DFT results

CeBrCl₂ in Pm, #6 | PET-OMat-S (machine-learned potential) | bulk modulus: 28 GPa